DFT results

When Fe_B in zinc-blende boron nitride (charge -1, spin 2, about D2d symmetry, nucleus: N with 4 B at 1.54 to 1.57 Å, 3.98 Å from the atom with the most spin, mean of 4 alike) is calculated with HSE06, the ¹⁴N A-tensor eigenvalue of smallest magnitude is 0.82 MHz, the ¹⁴N HFC principal value A_ii (second largest in magnitude) is 0.84 MHz, the A(¹⁴N) principal value (largest in magnitude) is 1.37 MHz and the core-polarization correction to the ¹⁴N Fermi-contact hyperfine coupling is -0.08 MHz. We ran HSE06 on Ca on Al's site next to Ge on Al's site in wurtzite AlN (P63mc) (charge +1, spin 1/2, about C1 symmetry, nucleus: N with 3 Al at 1.90 to 1.94 Å and 1 Ca at 2.21 Å, with the most spin) and found that its ¹⁴N A-tensor eigenvalue of smallest magnitude is -12.1 MHz, its ¹⁴N HFC principal value A_ii (second largest in magnitude) is -12.1 MHz, its A(¹⁴N) principal value (largest in magnitude) is 96.2 MHz and its core-polarization correction to the ¹⁴N Fermi-contact hyperfine coupling is -35.9 MHz.